{"formula": "OH/H-terminated GaN(10-10) (OH on every top Ga, H on every top N) with 1.0 HF nm⁻² adsorbed", "case": "0.99 nm² cell", "xc": "r2SCAN+rVV10", "remark": "a rebuilt layer, which a real surface needn't reach", "VBM of the upper half of the slab vs. vacuum [eV]": -6.41, "LUMO level of the upper half of the slab relative to vacuum [eV]": -3.71}
{"formula": "anatase TiO2(001) with 0.8 O nm⁻² substituted by S, starting from the clean surface", "case": "1.28 nm² cell", "xc": "r2SCAN+rVV10", "remark": "the starting surface has a lower form", "VBM of the upper half of the slab vs. vacuum [eV]": -6.01, "LUMO level of the upper half of the slab relative to vacuum [eV]": -4.79}
{"formula": "initially clean Si(111)-(2×2) adatom–rest-atom surface after adsorption of 19.5 F atoms per nm²", "case": "1.53 nm² cell", "xc": "HSE06//r2SCAN+rVV10", "remark": "a rebuilt layer, which a real surface needn't reach; r2SCAN+rVV10 missed its lab check on level shifts", "VBM of the upper half of the slab vs. vacuum [eV]": -7.28, "LUMO level of the upper half of the slab relative to vacuum [eV]": -5.14}
{"formula": "(0001) surface of hexagonal La2O3, initially bare, after adsorbing 1.7 HCl per square nanometre", "case": "1.20 nm² cell", "xc": "r2SCAN+rVV10", "VBM of the upper half of the slab vs. vacuum [eV]": -5.98, "LUMO level of the upper half of the slab relative to vacuum [eV]": -1.82}